Calculated properties

CaSn2Br6 in C2/m, #12, two-dimensional structure, 1 monolayer
functional: rVV10
EA: 4.1 eV

Sc3TiN4 in Cmmm, #65, C_N (next to 5 Sc and 1 Ti), substituted fraction x = 1/16
functional: DFT (r2SCAN)
density of states within about 0.4 eV of the Fermi energy: 0.162 states/eV per atom

CaSe2O5 in C2/c, neutral O vacancy (site 3 of 3), 32-atom cell, from the pure elements
functional: r2SCAN+D3(BJ)-ATM
remark: doubtful: it includes the strain energy of another functional's geometry
ΔEf: 2.4 eV

Co2MgSi in Immm
functional: DFT (r2SCAN)
unit-cell edge length a: 3.986 Å
unit cell dimension b: 3.987 Å
c-axis length: 5.636 Å
density ρ: 6.313 g/cc
mean NN distance: 2.441 Å
average distance between Si and its 8 nearest neighbours: 2.441 Å

PtPdAuBi in F-43m, neutral Pd vacancy, 32-atom cell
functional: DFT (PBEsol)
remark: doubtful
density of states within about 0.4 eV of the Fermi energy: 0.406 states/eV per atom

Ti2Ag in I4/mmm
functional: DFT (LDA)
density of states within about 0.4 eV of the Fermi energy: 0.865 states/eV per atom

MgY3N(10-10) slab in R-3c, #167, thickness t = 7.9 Å
functional: DFT (r2SCAN)
specific surface energy: 1.3 J/m²

Ga2Al3As3Sb2 in Imm2, #44
functional: r2SCAN+SOC
harmonic average of the effective mass of holes over crystal directions: 0.168 m₀

KHClI in Pm, neutral H vacancy, 32-atom cell
functional: r2SCAN+D3(BJ)
net μ_spin per cell: 1 Bohr magnetons
maximum local spin moment: 0.417 Bohr magnetons

ordered InAs0.25Sb0.75 in Pm, #6, neutral V_Sb (site 1 of 3), 32-site supercell, all Δμ = 0 relative to the elemental phases
functional: rVV10
remark: doubtful: it includes the strain energy of another functional's geometry
ΔEf: 1.5 eV

Zr3N2 in Immm, #71
functional: hybrid DFT (HSE06)
density of states within about 0.4 eV of the Fermi energy: 0.342 states/eV per atom

ErCoSi2(001) slab in Cmcm, #63, thickness t = 3.9 Å
functional: DFT (PBEsol)
net magnetization: 0.6 μB/atom